Computed values

CoNiSi (space group Pnma) / r2SCAN / mean atomic volume 11 Å³/atom
Hg7Zn24SnSe32 (space group Cm) / HSEsol / calculated energy band gap 0.9 eV
monoclinic Mg₃SeS₂ (space group No. 9) / HSE06 / calculated minimum vertical gap between the valence and conduction bands 4.10 eV / calculated band gap including spin-orbit coupling 4.04 eV
tetragonal AgFeS₂ (silver iron disulfide) (space group No. 122) / r2SCAN / ΔH_f -0.4 eV atom⁻¹
orthorhombic Rb₂SiSb₂ (space group No. 72) / r2SCAN / ρ 3.72 g cm⁻³ / decomposition energy ΔE_d (compound minus competing phases) 44 meV atom⁻¹ / cohesive energy per atom 2.67 eV atom⁻¹
cubic NaCu₇Sb₈F₄₈ (space group No. 225) / r2SCAN / mean atomic volume 17 Å³/atom
cubic OsSn (space group No. 198) / r2SCAN / mean atomic volume 17 Å³/atom
orthorhombic Ca₄GaSn₃ (space group No. 25) / PBEsol / ρ 4.28 g cm⁻³ / decomposition energy ΔE_d (compound minus competing phases) 15 meV atom⁻¹ / DOS at the Fermi level 0.32 per eV per atom
tetragonal Ba₄Hf₃O₁₀ (space group No. 139) / r2SCAN / magnetic moment per atom 0.0 μB/atom
orthorhombic SiSe (silicon monoselenide) (space group No. 62) / r2SCAN+D4 / ΔH_f 0.0 eV atom⁻¹
Ge4Se9 (space group Pca21), (010) surface / the study of adsorption in HSE06+D4 (starting from r2SCAN+rVV10's structures) / ΔE_ads(CO) at the HSE06-D4 level -0.37 eV
tetragonal Sc₃Ni₂ (space group No. 127) / r2SCAN / ΔH_f -0.3 eV atom⁻¹
tetragonal AgMg₂AlSe₄ (space group No. 121) / the study of doping limits (r2SCAN, against HSE06's band edges) / E_CBM − E_pin for n-type doping 0.79 eV / p-type dopability limit above the valence band edge 0.70 eV
tetragonal BaCo₂Ge₂ (space group No. 139), (001) slab / r2SCAN / specific surface energy 0.8 J m-2
orthorhombic Zn₅Al₇ (space group No. 25) / r2SCAN / ΔH_f 0.0 eV atom⁻¹
tetragonal CaPd₂Ag (space group No. 139), (100) slab / r2SCAN / specific surface energy 1.0 J m-2
CuSbS (space group Pnma) / HSE06 / magnetic moment per atom 0.0 μB/atom
RbK3(TeO3)2 (space group P-3) / HSE06 / calculated minimum vertical gap between the valence and conduction bands 4.93 eV / calculated band gap including spin-orbit coupling 4.73 eV
α-PbO2-type tin(IV) oxide / r2SCAN+rVV10 / ρ 7.09 g cm⁻³ / decomposition energy ΔE_d (compound minus competing phases) 13 meV atom⁻¹ / cohesive energy per atom 4.99 eV atom⁻¹; vs measured: SnO2 (P42/mnm): cohesive energy 1381.1 kJ/mol (standard enthalpy of atomisation at 298 K); SnO2 (phase not stated): density 6950 kg/m³ (tetragonal)
monoclinic Rb₃GdBr₆ (space group No. 5) / r2SCAN (remark: the magnetic order is undecided) / largest site-resolved magnetic moment 6.97 Bohr magnetons / net magnetization 0.18 T / energy advantage of parallel spin alignment over the best alternative arrangement 0.0 meV per magnetic atom
hexagonal LaPdAs (space group No. 194), (112̄4) slab / r2SCAN / specific surface energy 1.0 J m-2
rhombohedral BiHgO₃ (space group No. 167) / r2SCAN+rVV10 / ρ 10.38 g cm⁻³ / decomposition energy ΔE_d (compound minus competing phases) 72 meV atom⁻¹ / cohesive energy per atom 3.18 eV atom⁻¹ / DOS at the Fermi level 0.29 per eV per atom
tetragonal TaNi₃Ir₄ (space group No. 139), (114) slab / r2SCAN / specific surface energy 2.4 J m-2
cubic MgIn₂S₄ (magnesium thioindate) (space group No. 227) / r2SCAN / ΔH_f -1.0 eV atom⁻¹